Simulation summary

a-SiBCN (8 at.% H, Si28B24N54C8H10 supercell), reaction Si-N + CH3OH → Si-OCH3 + H-N of one molecule with one Si-N bond, reactant state with the molecule at one representative scissile bond (1.79 Å), target Si centre bound to 4 N, leaving-group N bound to 3 Si at 114° and 132° to the scissile bond
functional: r2SCAN+rVV10
remark: the glass is a bond-switching model
q_Bader(attacked Si): 3.09 e
Bader charge q(N) of the leaving atom: -2.32 e
partial charge (Bader) on the molecule's O: -1.22 e
Bader charge on the transferred H atom: 0.63 e

FSG (SiOF) with 7 at.% F (modeled as Si36F8O68), reaction Si-O + H2S → Si-SH + H-O of one molecule with one Si-O bond, at one 1.62 Å bond picked for a low transition state, with the attacked Si bonded to 1 F and 3 O, and the leaving O to 2 Si at an angle of 122° to the bond, at the transition state
functional: r2SCAN+rVV10
remark: the glass is a bond-switching model
q_Bader(attacked Si): 3.17 e
Bader charge q(O) of the leaving atom: -1.53 e
partial charge (Bader) on the molecule's S: -0.48 e
Bader charge on the transferred H atom: 0.49 e